1. Na2Tl2P2S6 in C2/m, no. 12: r2SCAN+rVV10 shifted to the HSE06 gap theoretical offset of the absorption onset above the band gap 0.54 eV, absorption threshold for vertical transitions at α = 10 μm⁻¹ 3.51 eV, direct absorption coefficient at 589 nm 0.00 per μm, ideal PCE at 0.5 μm absorber thickness (direct transitions only) 3.6 %
2. Tl3TeCl in C2/m, no. 12: r2SCAN+rVV10 shifted to the HSE06 gap theoretical offset of the absorption onset above the band gap 0.13 eV, absorption threshold for vertical transitions at α = 10 μm⁻¹ 2.06 eV, direct absorption coefficient at 589 nm 11 per μm, ideal PCE at 0.5 μm absorber thickness (direct transitions only) 28.9 %
3. La4O3N2 in C2/m, no. 12: r2SCAN shifted to the HSE06 gap theoretical offset of the absorption onset above the band gap 0.66 eV, absorption threshold for vertical transitions at α = 10 μm⁻¹ 3.76 eV, direct absorption coefficient at 589 nm 0.00 per μm, ideal PCE at 0.5 μm absorber thickness (direct transitions only) 3.1 %
4. CmTeCl in P4/nmm, no. 129: r2SCAN+rVV10 shifted to the HSE06 gap theoretical offset of the absorption onset above the band gap 0.47 eV, absorption threshold for vertical transitions at α = 10 μm⁻¹ 2.30 eV, direct absorption coefficient at 589 nm 3.1 per μm, ideal PCE at 0.5 μm absorber thickness (direct transitions only) 16.7 %
5. Y3Ag4InS8 in R-3m, no. 166: r2SCAN+rVV10 shifted to the HSE06 gap theoretical offset of the absorption onset above the band gap 0.75 eV, absorption threshold for vertical transitions at α = 10 μm⁻¹ 2.98 eV, direct absorption coefficient at 589 nm 3.7 per μm, ideal PCE at 0.5 μm absorber thickness (direct transitions only) 12.1 %
6. AuO in C2/m, no. 12: r2SCAN+rVV10 shifted to the HSE06 gap theoretical offset of the absorption onset above the band gap 0.62 eV, absorption threshold for vertical transitions at α = 10 μm⁻¹ 1.36 eV
7. Pb2AcFeO6 in R3, no. 146: r2SCAN+U shifted to the HSE06 gap theoretical offset of the absorption onset above the band gap 0.20 eV, absorption threshold for vertical transitions at α = 10 μm⁻¹ 2.90 eV, direct absorption coefficient at 589 nm 0.00 per μm, ideal PCE at 0.5 μm absorber thickness (direct transitions only) 13.5 %
8. La3Mo2O10 in P1, no. 1: r2SCAN+U shifted to the HSE06 gap theoretical offset of the absorption onset above the band gap 0.12 eV, absorption threshold for vertical transitions at α = 10 μm⁻¹ 3.89 eV, direct absorption coefficient at 589 nm 0.78 per μm, ideal PCE at 0.5 μm absorber thickness (direct transitions only) 12.8 %
9. CaCuScTeSe2 in Cmcm, no. 63: r2SCAN shifted to the HSE06 gap theoretical offset of the absorption onset above the band gap 0.18 eV, absorption threshold for vertical transitions at α = 10 μm⁻¹ 2.35 eV, direct absorption coefficient at 589 nm 3.3 per μm, ideal PCE at 0.5 μm absorber thickness (direct transitions only) 21.4 %
10. Li2BaGeTeSe3 in Cm, no. 8: r2SCAN+rVV10 shifted to the HSE06 gap theoretical offset of the absorption onset above the band gap 1.09 eV, absorption threshold for vertical transitions at α = 10 μm⁻¹ 3.38 eV, direct absorption coefficient at 589 nm 0.058 per μm, ideal PCE at 0.5 μm absorber thickness (direct transitions only) 6.5 %
11. BaMg2F7 in Cmmm, no. 65: r2SCAN shifted to the HSE06 gap theoretical offset of the absorption onset above the band gap 0.02 eV, absorption threshold for vertical transitions at α = 10 μm⁻¹ 1.93 eV, direct absorption coefficient at 589 nm 15 per μm, ideal PCE at 0.5 μm absorber thickness (direct transitions only) 25.7 %
12. Sr2Cu2ZnO2Se2 in I4/mmm, no. 139: r2SCAN shifted to the HSE06 gap theoretical offset of the absorption onset above the band gap 0.08 eV, absorption threshold for vertical transitions at α = 10 μm⁻¹ 3.56 eV, direct absorption coefficient at 589 nm 1.4 per μm, ideal PCE at 0.5 μm absorber thickness (direct transitions only) 20.0 %